* vacancy on the O sublattice at the 180° ferroelectric domain wall on (110) in polar orthorhombic (Pca2₁) Hf0.5Zr0.5O2, with the tetragonal pattern reversed and the polar layers in register, cations ordered in planes that alternate along c, charge +2, defect at (0.25, 0.25, 0.25) of the non-polar parent's cell, 4-fold O site, one defect per 74 Å² of wall, wall moving with oxygen crossing the cation plane: PBEsol on r2SCAN+rVV10 geometries (remark: not checked against measurements; depends on the cell's width) barrier for the same area of wall without the defect 0.256 eV
* low-density a-InGaZnO4 (ρ = 4.75 g/cm³), In atom (neighbours O at 2.03, 2.12 and 2.16 Å; H at 1.71 Å; nearest metal Zn at 3.03 Å; 1.71 Å from the defect) at an O vacancy holding two H (charge +2; as one H on metal and a hydroxyl; the missing O was bonded to 2 In and 1 Zn; nearest metals In at 2.0 Å, Zn at 2.5 Å, Zn at 2.8 Å, Zn at 3.7 Å and Ga at 4.0 Å): r2SCAN ΔSCF (remark: not checked against measurements; a learned potential made the glass; includes a lasting rearrangement of the glass; without the cell's charged background, about 0.2 eV higher per unit of positive charge) core-level In 3d binding-energy shift (relative to its element's mean in the defect-free film) 0.23 eV
* bare CoSi2(111) slab whose topmost trilayer is Si–Co–Si, N atom (in N2; bonded to N, and to Co of the surface) of reacted N2O (split into N2 (on Co) and O (on Si)), surface concentration Γ = 0.91 nm⁻²: r2SCAN ΔSCF on r2SCAN+rVV10 geometries (remark: not checked against measurements; other products may be lower) core-level N 1s binding-energy shift (relative to N bonded to N and O in gaseous N2O, after adding the adsorbate-free surface's work function) -7.19 eV, initial-state part of the N 1s shift (relative to N bonded to N and O in gaseous N2O, after adding the adsorbate-free surface's work function) -2.55 eV, final-state (screening) part of the N 1s shift (relative to N bonded to N and O in gaseous N2O, after adding the adsorbate-free surface's work function) -4.64 eV
* yttrium-doped wurtzite Al0.75Sc0.25N (2.08% of cation sites), stress-free, Al35Sc12YN48 SQS supercell, one configuration: hybrid DFT (HSE06) (remark: not checked against measurements) lattice constant a 3.234 Å, lattice constant c 5.014 Å
* MgAl2O4 spinel (space group Fd-3m), F on O's site, with the pure elements as reservoirs: r2SCAN with HSE06 band edges (remark: not checked against measurements) formation energy with Fermi level in mid gap -0.17 eV, most stable charge with Fermi level in mid gap 1 e
* Ru(CH5N)(H2O)5³⁺ (aq), octahedral, doublet, ligand bound by 1 amine N; ligand, in any protonation state: methylamine: B3LYP-D4/C-PCM with no outer waters highest harmonic wavenumber 3786 cm-1
* w-aluminium nitride, nearest-neighbor V_N–S_N pair, charge 0, atom: Al with 2 N at 1.89 to 1.90 Å, 1 S at 2.31 Å and 1 Al at 2.54 Å, 1.7 Å from the defect: HSE06 ΔSCF on r2SCAN geometries (remark: such values missed their lab check, which had only other elements) core-level Al 2p binding-energy shift (relative to the perfect crystal) -0.80 eV
* isolated TiO2(001) slab of 6 cation planes built from the α-PbO2-like Pbcn phase, orientation given in the axes of a 4.5 × 5.5 × 4.9 Å cell, both faces clean: r2SCAN on r2SCAN+rVV10 geometries (remark: not checked against measurements; these methods wrongly put other TiO2 phases below rutile) energy relative to the bulk rutile (P42/mnm) phase 319.1 meV per cation, energy of the crystal that it was cut from relative to the bulk rutile (P42/mnm) phase -19.5 meV per cation
* c-C(CHCH2)CHCHCHCHCH/Ru(0001): detailed balance with unit sticking on r2SCAN+rVV10//rev-vdW-DF2 (remark: the same calculation in rev-vdW-DF2 missed its lab check on binding energies) log10 of the desorption rate constant in s⁻¹ (200 °C) -26.7, log10 of the desorption rate constant in s⁻¹ (300 °C) -18.6, log10 of the desorption rate constant in s⁻¹ (400 °C) -13.0
* gaseous SiH2(nBu)⁻, singlet, anion of: butyldihydridosilicon: ωB97X-D3(BJ) Hirshfeld charge on the Si atom -0.34 e, Hirshfeld charge on each lone H on the central Si -0.16 e, Hirshfeld charge on the butyl ligand -0.33 e
* amorphous SiO2 with 4.1 OH/nm², reaction Ru(PhEt)(Et-chd) → Ru(PhEt)* + Et-chd (Ru(PhEt)(Et-chd) = (1-ethyl-1,4-cyclohexadiene)(ethylbenzene)ruthenium) at a full inhibitor layer of acetic acid (bound by AcOH + OH* → C2H3O2* + H2O; 3.4 per nm²), less one molecule per cell,, 1.45 nm² surface unit cell, gas-phase pressure of 10 Pa: transition-state theory on rev-vdW-DF2//r2SCAN+rVV10 (remark: not checked against measurements; crowded by its periodic images; from a constrained structure, not a true saddle; one patch of a glass that a learned potential made; the constraint may raise the top; the slab has a lower form; the true top may be higher; with estimated vibrations) Arrhenius activation energy of the reaction from the adsorbed state (250 °C) 2.63 eV, log10 of the rate constant of the reaction from the adsorbed state in s⁻¹ (250 °C) -12.2
* Mo (space group Im-3m), free-standing 0.47 nm diameter [111] nanowire, 3 atoms per repeat: PBEsol on rescaled r2SCAN geometries (remark: the relaxation wasn't fully converged; functionals differ widely on its moments) density of states at the Fermi level 1.90 states/(eV atom)
* NH2/NH-terminated a-Si3N4 (4.3 NH2 nm⁻², 4.3 NH nm⁻²), etch step (*N)3SiF + HF(g) + H2O(g) → (*N)2SiF2 + *NH + H2O(g) (HF breaking the Si-N back bond, with H2O as the proton's relay), at the Si atom initially bonded to one F (1.61 Å) and three N (1.74, 1.74, 1.75 Å), 1.74 Å bond cleaved, 1.16 nm² surface cell: r2SCAN+rVV10 (remark: not checked against measurements; its edge-sharing tetrahedra may be unusually reactive; one patch of a glass that a learned potential made; one site of one small amorphous model; the surface is metastable, as it has a lower form) reaction energy (from the separated reactants to the separated products) -1.23 eV, reaction energy (from the separated reactants to the adsorbed products, before desorption) -1.90 eV, desorption energy of the gaseous product 0.67 eV
* gaseous Ta(NEt)Cl3, name: trichloro(ethylimido)tantalum: ωB97M-V without VV10//ωB97X-D3(BJ) dipole moment 2.06 D
* trimethyl(pyrrolidino)silane adsorbed on amorphous HfO2 with 6.7 OH per nm², molecular adsorbate, areal density 0.84 nm⁻²: HSE06-D3//r2SCAN+rVV10 (remark: not checked against measurements; one small patch, and a learned potential made the glass) adsorption energy (negative if bound) -1.42 eV
* process SnClI2(g) + e⁻ → SnI2(g) + Cl⁺(g) + 2e⁻: B2GP-PLYP-D3(BJ)//ωB97X-D3(BJ) (remark: not checked against measurements) thermochemical threshold energy at 0 K 14.90 eV
* rutile TiO2 with 1 Mg_Ti and 1 V_O per 8-f.u. cell, (110) layer lattice-matched by strain to RuO2, lowest in energy of the arrangements tried, space group P1, parent rutile cell axes with a ≤ b: PBEsol on r2SCAN+rVV10 geometries (remark: not checked against measurements; for one orientation of the dopants) mean Born effective charge of O along a -2.79 e, mean Born effective charge of O along b -2.82 e, mean Born effective charge of O along c -3.09 e
* gaseous Li(allyl), name: (allyl)lithium: CCSD(T)//ωB97X-D3(BJ) (remark: not checked against measurements; more diffuse functions might bind the anion more) adiabatic electron affinity 0.23 eV, anion vertical detachment energy 0.23 eV
* the gas-phase dissociation SiEtCl2⁺ → SiEtCl⁺ + Cl: ωB97M-V//ωB97X-D3(BJ) (remark: not checked against measurements) dissociation energy at 0 K 4.63 eV
* the reaction CH3C(C)O* → CH3CO* + C* on Co(0001): optB88-vdW//rev-vdW-DF2 (remark: not checked against measurements) reaction energy (each species adsorbed separately) 0.38 eV
* solid C10H24Cl2GeN6 (SMILES CN(C)C(=[N][Ge]([Cl])([Cl])[N]=C(N(C)C)N(C)C)N(C)C), molecular crystal, space group P21/c, Z = 4 in the primitive cell: r2SCAN-D4//rev-vdW-DF2 (remark: the same calculation in rev-vdW-DF2 missed its lab check on differences between like compounds) static sublimation energy (no vibrations) 127.7 kJ/mol, sublimation enthalpy at 298 K (estimated as the static energy minus 2RT) 122.8 kJ/mol, D4 dispersion part of the static sublimation energy 73.2 kJ/mol
* bare Cu(111), ordered monolayer of the thiol C6HF5S (R-SH → RS* + ½ H2, R = pentafluorophenyl), 2.6 molecules per nm², 1 per cell: rev-vdW-DF2 (remark: without the metal adatoms that real thiolates bind) mean number of bonds to the surface 2 per molecule, mean bond length from the molecule's S to the surface's Cu 2.30 Å
* CoSi (cobalt monosilicide) (space group P2_13, no. 198), free-standing [100] nanowire (d = 0.78 nm), wire stoichiometry Co10Si10, 20 atoms in the 1D unit cell: RPBE on rescaled r2SCAN geometries (remark: functionals differ widely on its moments; another spin state competes) density of states at the Fermi level 0.720 states/(eV atom)
* 4H-carborundum, F_C, quasi-cubic (k) C site, total magnetic moment 1 μB for q = 0 and 0 μB for q = -1, metastable configuration for q = -1: HISS (remark: such values missed their lab check) vertical photoionization energy (electron release from charge -1) 0.76 eV, vertical emission energy if radiative (hole capture at charge -1) 2.92 eV
* C2H2 on unpassivated NiAl(110), molecular adsorbate, areal density 1.08 nm⁻²: RPBE shortest bond from adsorbate C to surface Al 2.04 Å
* amorphous In2O3, In atom (bonded to 6 O at 2.12 to 2.32 Å), defect-free, quenched sample 3: LAK on r2SCAN geometries (remark: such values missed their lab check, which had only other elements; a learned potential made the glass; the sign means little, as η is near 1) quadrupole coupling C_Q of ¹¹⁵In -144 MHz
* the reaction AlH(CH3)2Br* → AlH(CH3)Br* + CH3* on Al-terminated γ-TiAl(110): optB88-vdW//rev-vdW-DF2 (remark: this method puts whole depositions too far uphill; a bond is so stretched that an adsorbate may be little more than its pieces) reaction energy (each species adsorbed separately) -0.08 eV
* gas-phase ion-pair formation e⁻ + AlMe(hfac) → AlMe⁺ + hfac⁻ + e⁻, hfac: hexafluoroacetylacetonato: PBE0-D3(BJ)//ωB97X-D3(BJ) (remark: not checked against measurements) thermochemical threshold energy at 0 K 8.96 eV
* electron-induced heterolytic cleavage TiCl2(NH2)2 → TiCl(NH2)2⁺ + Cl⁻ in the gas phase: r2SCAN-D4//ωB97X-D3(BJ) (remark: not checked against measurements) thermochemical threshold energy at 0 K 7.92 eV
* 7 atomic layers of Ti-terminated rocksalt TiN(111) between CsCl-type RhAl(110) leads, stacking sequence from the bottom, 6:10:6 surface-cell match, coherency strain at most 1.7%, relative azimuthal rotation of close-packed rows between neighbours 19° then 19°: LAK + Landauer transport (remark: the same calculation in r2SCAN missed its lab check on sharp joins of pure metals; an idealized interface) specific resistance 8.30 fΩ m², mean electron reflection probability 76.4 %, Landauer conductance per area 0.09216 ×10¹⁵ S/m²
* a single Rh adatom on Ir(110): transition-state theory on PBEsol (remark: the same calculation in r2SCAN+rVV10 missed its lab check on barriers; the prefactor is assumed, and may be tenfold off) rate per path of exchange with a surface atom (25 °C) 8.9e-11 s⁻¹, rate per path of exchange with a surface atom (100 °C) 2.5e-06 s⁻¹, rate per path of exchange with a surface atom (250 °C) 0.30 s⁻¹, rate per path of exchange with a surface atom (400 °C) 190 s⁻¹
* cubic yttrium sesquioxide, V_Y, charge +2, spin 3/2, on the Y site with 6 O at a mean 2.28 Å, about C2 symmetry, nucleus: Y with 6 O at 2.23 to 2.32 Å, 2.28 Å from the atom with the most spin, mean of 2 alike: hybrid DFT (HSE06) (remark: the state is in doubt; the ground state is unsure; the isotropic part lacks core polarization) isotropic ⁸⁹Y hyperfine coupling a 1.67 MHz, axial ⁸⁹Y hyperfine coupling b (A∥ = a + 2b) -0.32 MHz